{"compound": "GaN(0001) with a mixed termination of 75% Ga–NH₂ and 25% Ga–NH₃", "system": "etch step *Ga + *NH2 + HCl(g) → *Ga-Cl + NH3(g) (HCl turning NH2 into NH3), 1.05 nm² cell", "method": "ωB97M-V//r2SCAN+rVV10", "remark": "not checked against measurements; a higher saddle may lie on the way; the polar slab has an unscreened field; the saddle covers only a later part of the step; the saddle covers only part of the step; the saddle may be that of another motion", "barrier for the reverse step, starting from the adsorbed products [eV]": 1.19}
{"compound": "non-crystalline SiO₂ with 4.1 surface OH per nm²", "system": "reaction O-H* + O-AlBr2* → (O)2AlBr* + HBr (later ligand exchange; following O-H* + AlBr3 → O-AlBr2* + HBr; the grafted Al is bonded to one O and one OH of the surface), 1.45 nm² cell", "method": "RPBE//r2SCAN+rVV10", "remark": "r2SCAN+rVV10 missed its lab check on barriers; one patch of a glass that a learned potential made; other bonds change too", "ΔE‡_rev (adsorbed products) [eV]": 0.29, "maximum uphill energy along the full pathway through desorption, from any state to any later one [eV]": 1.30}
{"compound": "a-Si₃N₄ with 4.3 NH₂/nm² and 4.3 NH/nm²", "system": "etch step (*N)3Si(NH2) + HCl(g) → (*N)3SiCl + NH3(g) (HCl replacing NH2), at the Si that starts bonded to N at 1.72, N at 1.75, N at 1.77 and N at 1.77 Å, whose 1.72 Å bond breaks, 1.16 nm² cell", "method": "HSE06-D3(BJ)//r2SCAN+rVV10", "remark": "r2SCAN+rVV10 missed its lab check on barriers; a higher saddle may lie on the way; its edge-sharing tetrahedra may be unusually reactive; one patch of a glass that a learned potential made; one site of one small amorphous model; the saddle covers only a later part of the step; the saddle covers only part of the step; the surface is metastable, as it has a lower form", "ΔE‡_rev (adsorbed products → TS) [eV]": 1.54}
{"compound": "SiO₂ on fully strained Si₀.₅Ge₀.₅(001) (a∥ = a_Si)", "system": "Si dangling bond (backed by two Si and one Ge, a centre of the Pb family) near the interface, 0.9 Å into the Si0.5Ge0.5 from interface 1, total charge -1, reaction: Si-H + H in a bond of the channel → bare Si + H2", "method": "r2SCAN", "remark": "one path at one site in one model; the bonds that change differ from those named; the products have a lower arrangement; the same calculation in HSE06 missed its lab check", "reverse reaction barrier [eV]": 0.70, "energy of the final state relative to the initial state [eV]": 0.11}
{"compound": "bare (10-10) surface of wurtzite ZnO", "system": "ligand transfer O* + TiF4 → O-TiF3* + F*, which hands F to a top Zn atom (originally bonded to 3 O), 1.34 nm² cell", "method": "RPBE//r2SCAN+rVV10", "remark": "not checked against measurements; a higher saddle may lie on the way; includes a rearrangement of the surface; the ligand ends on another atom; the saddle may be that of another motion", "activation energy of the reverse reaction [eV]": 0.88}
{"compound": "otherwise clean silicon(001)-2×1 with one carbon atom in the nearest like top site not bonded to the site", "system": "reaction PH2* → PH* + H* (decomposition of an adsorbed fragment; the group's H moves to a surface Si atom that is two bonds from its site) at the two atoms of one dimer (Si-PH2 and Si-H), 2.36 nm² cell", "method": "rev-vdW-DF2//r2SCAN+rVV10", "remark": "r2SCAN+rVV10 missed its lab check on barriers; a bare dimer is flat rather than buckled in some state; its electronic state is in doubt", "activation energy of the reverse reaction [eV]": 0.60}
{"compound": "dimerized Si₀.₅Ge₀.₅(100)-(2×1) with all dimer atoms singly capped by hydrogen", "system": "etch step (*Si)GeH3 + *Ge-H → *Si + *Ge + GeH4(g) (GeH4 leaving, with a neighbour's H; once the site has reacted with 2 H2), at the Ge that starts bonded to H at 1.53, H at 1.53, H at 1.54 and Si at 2.40 Å, whose 2.40 Å bond breaks, 1.22 nm² cell", "method": "r2SCAN+rVV10", "remark": "this method missed its lab check on barriers; may include the relief of strain in an etched pit; one random arrangement of the alloy", "ΔE‡_rev (adsorbed products → TS) [eV]": 0.54}
{"compound": "HfO₂/Si(001) interface with a nearby oxygen vacancy", "system": "6.5 Å into the amorphous HfO2 from interface 1, the upper (001) face of Si against HfO2, total charge +2, reaction: H in the O vacancy + H on a nearby anion → the vacancy + H2", "method": "HSE06", "remark": "one path at one site in one model; the end was held apart, and is no minimum; the H2 is bound to the site; a doubtful saddle; no saddle lies above both ends; not checked against measurements", "reverse reaction barrier [eV]": 0.00}
{"compound": "C dangling bond (three Si back bonds) near the interface of SiO₂ with the polar faces of 4H-SiC", "system": "0.8 Å into the 4H-SiC from interface 2, the C face, (000-1), of 4H-SiC against SiO2, total charge 0, reaction: C• + H2S → C-SH + H", "method": "RPBE", "remark": "one path at one site in one model; the bonds that change differ from those named; the end is hardly a minimum; not checked against measurements", "reverse reaction barrier [eV]": 0.00, "energy of the final state relative to the initial state [eV]": 2.28}
{"compound": "clean Ge(001)-(2×1)", "system": "reaction BH3(g) → BH2* + H* (dissociative adsorption; BH2 goes to the B atom and H to the Ge atom) at the two atoms of one dimer (bare Ge and bare B), 2.56 nm² cell", "method": "HSE06-D3(BJ)//r2SCAN+rVV10", "remark": "r2SCAN+rVV10 missed its lab check on barriers; a higher saddle may lie on the way; a lower path may exist; the saddle covers only a later part of the step; the saddle covers only part of the step", "activation energy of the reverse reaction [eV]": 0.12}
{"compound": "diamond(111) with a full monolayer of H on the top C atoms, one each", "system": "etch step (*C)2CH2 + H(g) → (*C)CH3 + *C• (H• breaking the C-C back bond; once the site has reacted with 1 H2), 0.88 nm² cell", "method": "rev-vdW-DF2//r2SCAN+rVV10", "remark": "r2SCAN+rVV10 missed its lab check on barriers; its electronic state is in doubt; semilocal DFT tends to lower or remove radicals' barriers", "activation energy of the reverse reaction [eV]": 2.15}
{"compound": "near-interfacial V_O in an amorphous La₂O₃/SiO₂ bilayer, both layers amorphous", "system": "1.2 Å into the amorphous SiO2 from interface 1, total charge 0, reaction: Si-Si + HF → Si-F + H-Si", "method": "HISS", "remark": "one path at one site in one model; may include a change elsewhere in the stack; the products have a lower arrangement; not checked against measurements", "reverse reaction barrier [eV]": 3.10, "energy of the final state relative to the initial state [eV]": -1.39}
{"compound": "pristine (111) facet of bixbyite-phase In₂O₃", "system": "etch step *InCl2 + HCl(g) → *InCl2-Cl + H (on 1 O) (HCl splitting its H-Cl bond; once the site has reacted with 2 HCl), 1.78 nm² cell", "method": "RPBE//r2SCAN+rVV10", "remark": "not checked against measurements; other bonds change too; the product isn't quite the equation's; the reference surface relaxed to a lower form", "reverse barrier height [eV]": 0.56}
{"compound": "Ge(111) capped by a monolayer of H, one on each topmost Ge", "system": "etch step (*Ge)2GeI2 + I2(g) → (*Ge)GeI3 + *GeI (I2 breaking the Ge-Ge back bond; once the site has reacted with 1 HI), 1.25 nm² cell", "method": "HSE06-D3(BJ)//r2SCAN+rVV10 with a ωB97M-V cluster correction", "remark": "r2SCAN+rVV10 missed its lab check on barriers; a ligand bridges two atoms, which the equation doesn't show; a lower path may exist; other bonds change too", "activation energy of the reverse reaction [eV]": 0.65}
{"compound": "bare α-Al2O3(1-102)", "system": "etch step PF3(g) → F (on 1 Al) + PF2 (on 2 Al and 1 O) (PF3 breaking its P-F bond), 1.22 nm² cell", "method": "RPBE//r2SCAN+rVV10", "remark": "not checked against measurements; the path starts from an adduct; the saddle covers only a later part of the step; the saddle covers only part of the step", "reverse barrier height [eV]": 0.05}
{"compound": "a Ge dangling bond (backed by three Si) near the interface of SiO2 on relaxed Si0.75Ge0.25(001)", "system": "0.5 Å into the Si0.75Ge0.25 from interface 2, total charge +1, reaction: Ge-H → bare Ge + H in a nearby bond", "method": "HISS", "remark": "one path at one site in one model; the products have a lower arrangement; the same calculation in HSE06 missed its lab check", "reverse reaction barrier [eV]": 0.64}
{"compound": "InF₃(01-12)", "system": "ligand transfer F* + SiCl4 → Cl* + SiFCl3, which hands Cl to a top In atom (originally bonded to 6 F; already with 1 Cl in place of as many F), 1.17 nm² cell", "method": "ωB97M-V//r2SCAN+rVV10", "remark": "r2SCAN+rVV10 missed its lab check on barriers; a lower path may exist; other bonds change too", "barrier for the reverse step, starting from the adsorbed products [eV]": 1.15}
{"compound": "(110)-oriented InP with a clean surface", "system": "etch step *InCl + Cl2(g) → *InCl-Cl + Cl (on 1 P), where Cl is shared with In (Cl2 splitting its Cl-Cl bond; once the site has reacted with 1 Cl2), 1.47 nm² cell", "method": "r2SCAN+rVV10", "remark": "not checked against measurements; a barrierless path may exist; a higher saddle may lie on the way; a lower path may exist; the saddle covers only a later part of the step; the saddle covers only part of the step", "activation energy of the reverse reaction [eV]": 0.06}
{"compound": "vacant oxygen site near the boundary between (11-20)-oriented ZnO and its amorphous Al₂O₃ overlayer", "system": "5.3 Å into the amorphous Al2O3 from interface 1, total charge +2, reaction: H in the O vacancy + H on a nearby anion → the vacancy + H2", "method": "HSE06", "remark": "one path at one site in one model; not checked against measurements", "reverse reaction barrier [eV]": 0.85}
{"compound": "bare anatase TiO2(101)", "system": "reaction Zr(NMe2)4 → Zr(NMe2)3* + NMe2* (dissociative adsorption), 1.16 nm² cell", "method": "RPBE//r2SCAN+rVV10", "remark": "r2SCAN+rVV10 missed its lab check on barriers; a higher saddle may lie on the way; crowded by its periodic images; the saddle covers only a later part of the step; the saddle covers only part of the step", "activation barrier for the reverse reaction [eV]": 0.03}
{"compound": "Si(100)-(2×1):Cl with one Cl on each dimer atom", "system": "etch step (*Si)SiCl3 + Br(g) → *Si• + SiBrCl3(g) (Br• breaking the last Si-Si back bond; once the site has reacted with 2 Cl2), 1.18 nm² cell", "method": "r2SCAN+rVV10", "remark": "this method missed its lab check on barriers; a lower path may exist; includes the strain of a crowded layer; its electronic state is in doubt; semilocal DFT tends to lower or remove radicals' barriers", "barrier for the reverse step, starting from the adsorbed products [eV]": 4.45}
{"compound": "otherwise clean AlN(10-10)", "system": "reaction NH2* + H* → NH* + H2(g) (elimination from an adsorbed fragment; the group's H leaves with the other site's H) at two bonded surface atoms (Al-NH2 and N-H), 1.23 nm² cell", "method": "HSE06-D3(BJ)//r2SCAN+rVV10", "remark": "not checked against measurements; a structure isn't fully relaxed; other bonds change too; the path's product lies well above the lowest; the surface rearranged as it relaxed", "ΔE‡_rev (adsorbed products) [eV]": 1.41}
{"compound": "dangling bond on an In atom bonded to two P and one O, close to the interface of In-terminated InP(001) with Al₂O₃", "system": "0.4 Å into the InP from interface 2, the lower cation-terminated (001) face of InP against Al2O3, total charge 0, reaction: In-H + H′2 → In-H′ + HH′", "method": "HISS", "remark": "one path at one site in one model; the products have a lower arrangement; not checked against measurements", "reverse reaction barrier [eV]": 0.57, "energy of the final state relative to the initial state [eV]": 0.20}